Computed values

| formula | space group | case | theory | remark | highest phonon wavenumber at q = 0 (without LO–TO splitting) [1/cm] |
|---|---|---|---|---|---|
| AlIn3P2AsSb | P1 | +2% uniaxial strain along [010], other dimensions held | MACE-MPA-0+D3(BJ) (machine-learned potential) | without LO-TO splitting | 402 |